First-principles data

r2SCAN, against HSE06's band edges gives In on Ti's site in Ba3SrTi4O12 (I4mm) a defect acceptor level above the valence band edge of 0.28 eV and an energy separation between the deepest defect level and the nearest band edge of 0.28 eV.
r²SCAN gives the (111) facet of MgZrAl2 (P4/mmm) a work function Φ of 4.26 eV.
HSE06 predicts that CaCd7O8 (P-6m2) has a bandgap calculated with spin–orbit coupling (SOC) of 1.32 eV.
r²SCAN gives Sc3Ir (Pnma) a V/N of 21.4 Å³/atom.
r2SCANh gives Ag2HgGeTe4 (I-4) a V/N of 32.2 Å³/atom.
r²SCAN gives Tm2Mo2C3 (C2/m) a formation energy of -0.48 eV/atom.
r²SCAN gives Sc4AgZn3 (R-3m) an E_surf for the lowest-energy termination of the most easily formed face of 1.33 J m⁻² and a work function ϕ of the energetically favoured termination of the easiest-to-form crystal face of 2.75 eV.
r²SCAN predicts that Zr2ReIn (P4/mmm) has a bulk modulus B_0 of 137 GPa.
HSE06 gives Tb2SiO5 (P2_1/c) (remark: 4f levels left out) a theoretical band gap E_g of 6.49 eV.
r2SCAN+rVV10 predicts that AgSeO3 (C2/m) has an exfoliation energy (E_exf) of 20.6 meV/Å².
r²SCAN gives LiPtGa2 (Fm-3m) a r²SCAN adsorption energy of H of -0.06 eV.
r2SCAN+rVV10 predicts that Li2SnSe3 (Cc) has a shear modulus of 12 GPa and a Young's modulus of elasticity of 33 GPa.
r²SCAN predicts that the (010) surface of CaNb2O6 (Pbcn) has an ionization potential of 7.63 eV.
r2SCAN+U gives V2Mo2O11 (R-3m) a ρ_calc of 3.70 g/cm³ and a signed distance to the hull of all other phases (positive above) of 106 meV atom⁻¹.
r²SCAN predicts that interstitial H in UZrC2 (R-3m) has a binding energy of an extra hydrogen atom to the host lattice of -0.35 eV, a lattice volume expansion due to a single hydrogen interstitial of 1.0 Å3 and a ΔM_tot of the cell on adding one H atom of 4.13 μB.
r2SCAN+U predicts that K4MnO4 (P-1) has a shear modulus of 15 GPa and a Young's modulus of elasticity of 41 GPa.